r²SCAN+rVV10 gives RbAuBr6 in P-1 a NN Br–Br separation of 2.41 Å, a nearest-neighbour bond length d(Au–Br) of 2.45 Å and a nearest-neighbour bond length d(Rb–Br) of 3.43 Å.